Simulation summary

crystal; symmetry; case; theory; remark; result
SiO₂(101) (α-cristobalite, single SiOH: 4.9 nm⁻²); -; "O atom (in C3H7O2Si; bonded to C; accepting 2 H bonds from O) of the adsorbed product of the step O-SiMe2(NMe2)* + HCOOH → O-SiMe2(O2CH)* + HNMe2 (earlier: SiMe2(NMe2)2 binds at O-H and loses NMe2 as HNMe2), areal coverage of 0.61 per square nanometer"; HSE06 ΔSCF on r2SCAN+rVV10 geometries; "its lab check passed, but had no case like this; the product may have lower forms"; "core-level O 1s binding energy (from the vacuum level of the adsorbate-free surface, calibrated to one measured line) 538.82 eV; core-level O 1s binding-energy shift (relative to the substrate's own line) 0.87 eV"
gaseous Ca(OH)2⁺; -; doublet, cation of: dihydroxocalcium; ωB97X-D3(BJ); -; "zero-point energy 0.655 eV; lowest harmonic wavenumber 88 cm-1; highest harmonic wavenumber 3901 cm-1"
slab model of the monoclinic HfO₂ (100) surface (P21/c, free-standing, 6 cation layers); -; bare slab, in-plane cell relaxed, areas from the unrelaxed cell; r2SCAN+rVV10; "not checked against measurements; the k-mesh can miss a band edge"; electron affinity (from the bulk band edge, mean of both faces) 3.38 eV
amorphous In-Ga-Zn oxide (In:Ga:Zn = 5:1:6); -; Zn atom (bonded to 4 O at 1.92 to 2.08 Å) (the lower in coupling of 2 such), defect-free, quenched sample 3; LAK on r2SCAN geometries; "such values missed their lab check; a learned potential made the glass"; quadrupole coupling C_Q of ⁶⁷Zn 17.6 MHz
monoclinic Ga₂O₃; -; gallium vacancy defect, charge -2, spin 1/2, on the Ga site with 4 O at a mean 1.84 Å, about Cs symmetry, nucleus: O with 2 Ga at 1.98 Å, with the most spin; HSE06; the state is in doubt; net p spin on the atom (in its PAW sphere) 0.733 electrons
IrF₆ on Ir(111) with 3.9 preadsorbed NH per nm²; -; cell cross-section 1.03 nm^2; RPBE//rev-vdW-DF2; "the same calculation in rev-vdW-DF2 missed its lab check on clean surfaces; the layer has a lower arrangement that the search missed; the search may have missed a lower arrangement of the layer"; "adsorption energy (negative if bound) -1.82 eV; change in adsorption energy from the clean surface (positive if weaker) -0.61 eV"
diamond cubic Si; Fd-3m; Ga on Si's site next to a vacancy of Si, charge 0, spin 1/2, about Cs symmetry, nucleus: Si with 4 Si at 2.36 Å, 5.91 Å from the atom with the most spin, mean of 2 alike; DD-PBE0 on HSE06 geometries; the isotropic part lacks core polarization; "isotropic ²⁹Si hyperfine coupling a -11.2 MHz; axial ²⁹Si hyperfine coupling b (A∥ = a + 2b) -1.99 MHz"
a-InGaZnO₄ (low density, 4.75 g/cc); -; Zn atom (bonded to 3 O at 1.88 Å), sample 1, generated by quenching, no defect introduced; LAK on r2SCAN geometries; "such values missed their lab check; a learned potential made the glass"; quadrupole coupling C_Q of ⁶⁷Zn 55.1 MHz
methanol vapor adsorbed on unpassivated Al(111); -; coverage 0.91 × 10¹⁴ cm⁻², molecular state; rev-vdW-DF2; -; shortest bond from adsorbate O to surface Al 2.08 Å
gaseous SnCl2(OH2)⁺; -; doublet, cation of: aquadichlorotin; ωB97X-D3(BJ); -; "Hirshfeld charge on the Sn atom 0.75 e; Hirshfeld charge on each Cl atom -0.04 e; Hirshfeld charge on the aqua ligand 0.34 e; Hirshfeld spin population on the Sn atom 0.57; Hirshfeld spin population on each Cl atom 0.20; Hirshfeld spin population on the aqua ligand 0.03"
elementary step BH₂Cl* + * → BH₂* + Cl* on Rh(211); -; -; r2SCAN+rVV10//rev-vdW-DF2; "the same calculation in rev-vdW-DF2 missed its lab check; the slab's lower magnetic state isn't used"; "activation barrier from the adsorbed reactant 0.26 eV; energy of the transition state relative to the gas-phase reactant -2.66 eV"
LiF(100) surface; -; reaction Li* + F* + CH3CN(g) → Li vacancy + LiF(CH3CN)(g) at a top Li atom (originally bonded to 5 F), 1.18 nm^2 surface supercell; rev-vdW-DF2//r2SCAN+rVV10; not checked against measurements; overall reaction energy per atom removed 2.96 eV
splitting off of C from adsorbed COH, leaving adsorbed OH, on Si-terminated tetragonal MoSi₂(112); -; -; harmonic transition-state theory on RPBE//rev-vdW-DF2; -; "log10 of the forward rate constant in s⁻¹ (200 °C) 0.3; log10 of the forward rate constant in s⁻¹ (300 °C) 2.4; log10 of the forward rate constant in s⁻¹ (400 °C) 4.0"
W at the Σ13 (31-40)[0001] symmetric tilt grain boundary in hcp Ru; -; one solute atom per 0.83 nm²; r²SCAN; "not checked against measurements; the host has moments that may be an artifact"; free-surface segregation energy from a substitutional site in bulk Ru (negative if bound) (solute at its most stable site on either fracture surface) -0.35 eV
Al(CH₃)₃* + ScCl₃* → Al(CH₃)₃Cl* + ScCl₂* on Al₃Sc(111) (Al/Sc termination); -; -; harmonic transition-state theory on rev-vdW-DF2; "this method missed its lab check on barriers; an adsorbate has partly split; a lower minimum than the products' lies just after the saddle; only an estimate, as no saddle converged"; log10 of the backward rate constant in s⁻¹ (300 °C, per site at unit coverages) 10.4
loss of Cl⁻ from WCl₅(OH₂) on gas-phase electron attachment to leave neutral WCl₄(OH₂); -; -; B2GP-PLYP-D3(BJ)//ωB97X-D3(BJ); not checked against measurements; thermochemical threshold energy at 0 K -0.72 eV
tetragonal P42/nmc ZrO₂ with Al substituting 6.25% of the cation sites and charge-compensating vacancies on 1.56% of the O sites; -; cell and ions relaxed to zero stress, single Zr₃₀Al₂O₆₃ SQS cell; r2SCAN+rVV10; not checked against measurements; mean optical permittivity 4.97
one N atom replacing one O atom in amorphous In-Ga-Zn oxide (In:Ga:Zn atomic ratio 10:1:1); -; O site with d(O–Ga) = 1.87 Å and d(O–In) = 2.19, 2.31 Å in the defect-free cell; r²SCAN; "a learned potential made the glass; not checked against measurements, and a related check on crystals missed; a single hole may be bound too weakly; one site in one model"; "transition level below conduction band (+1/0) 0.80 eV; transition level above valence band (+1/0) 0.23 eV"
first intermediate in the aqueous cleavage of the Si-O bond of Si(OH)3-OB(OH)2 (a cluster model of borosilicate glass) by HF2⁻; -; "3 further explicit waters, etchant at 1 mol/L, associative path; at this point: adduct"; B3LYP-D4/C-PCM; -; "Si-O distance (bond to the leaving group) 1.736 Å; Si-F distance (new bond) 1.761 Å; angle between the new bond and the bond to the leaving group 179 degrees"
loss of one H atom from adsorbed CH₃C(CH)NCHCHNC(CH₃)CH₃ to the Al/Ni-terminated NiAl(110) surface, leaving CH₃C(CH)NCHCHNC(CH₂)CH₃* and H*; -; -; optB88-vdW//rev-vdW-DF2; not checked against measurements; reaction energy (each species adsorbed separately) 0.17 eV
Ag at the fcc Cu Σ13(320)[001] STGB; -; substituted for Cu, areal solute concentration 1.45 atoms/nm²; PBEsol + Landauer transport; "the same calculation in r2SCAN missed its lab check on pure metals' clean boundaries; may not be converged"; "specific resistance added to the clean boundary's 0.017 fΩ m²; specific resistance 0.133 fΩ m²; mean electron reflection probability 13.4 %; Landauer conductance per area 1.009 ×10¹⁵ S/m²"
pair of identically oriented InSe monolayers stacked as AbbA BccB; -; εxx = εyy = -2%, atomic planes listed from the bottom, A/B/C for anions and a/b/c for cations; rev-vdW-DF2; "not checked against measurements; sensitive to the choice of valence shells"; interlayer spacing between the facing atomic planes 3.053 Å
Al/Rh-terminated RhAl(110) with one outermost Al atom replaced by N; -; N moves off-site on relaxation; BEEF-vdW on rescaled rev-vdW-DF2 geometries; "the same calculation in rev-vdW-DF2 missed its lab check on pure metals; metastable, as the impurity lies lower away from the site"; "substitution energy (N taken from gaseous NH3 minus 3/2 H2, Al returned to solid Al) 4.43 eV; segregation energy (from the like site 4.3 Å deep, negative if this site is favored) -1.42 eV"
AlN (wurtzite), Zn content 8.33% and Zr content 8.33% of cation sites; -; (0001) monodomain film, in-plane biaxial strain -3%, a single quasi-random Al₄₀Zn₄Zr₄N₄₈ configuration; LDA; not checked against measurements; "elastic constant C11 391 GPa; elastic constant C12 184 GPa; elastic constant C13 131 GPa; elastic constant C33 391 GPa; elastic constant C44 81 GPa"